We ran PET-MAD-S 1.6+D3(BJ) (machine-learned potential) on Bi₂OS₂ [P4/nmm] (+3% biaxial strain in the (001) plane, other dimensions held) and found that its lowest zone-center optical phonon frequency (negative if imaginary) is -79.34 1/cm.